Computed values

Li6 Sb1 Tl1 (R-3m, rhombohedral); DFT-r2SCAN; energy above the lowest-energy combination of other phases: 32 meV per atom; electronic DOS g(EF): 0.26 per eV per atom
SrRhPb3 (I4mm); DFT-r2SCAN; total magnetic moment per atom: 0.00 μ_B/atom
BaAg2Te2 (Pnma); r²SCAN+rVV10; hole effective mass in the heaviest direction: 1.86 m₀; splitting between the top two valence bands at the VBM: 0.26 eV; closest approach in energy of the next band to the lowest conduction band in the vicinity of the CBM: 0.00 eV; closest approach in energy of the top valence band to the next lower band around the VBM: 0.15 eV; energy separation between the CBM and the opposite-spin conduction band edge: 0.00 eV; magnitude of the exchange splitting of the valence band edge: 0.00 eV
NaNbO3 (R3c); DFT-r2SCAN; theoretical band-gap energy: 3.33 eV; vs experiment: NaNbO3 (Pbcm): band gap = 3.48 eV
Al4CO4 (Cm); DFT-HSE06; theoretical band-gap energy: 4.72 eV
CuCoO2 (C2/m); r²SCAN+U; formation energy per atom: -1.00 eV/atom
Ag1 Al5 Ca3 (P-3m1, trigonal); DFT-PBEsol; formation energy per atom: -0.35 eV/atom
Na1 Nd1 Pb2 S4 (P4/mmm, tetragonal); r²SCAN+rVV10 (remark: 4f levels left out); theoretical band-gap energy: 0.68 eV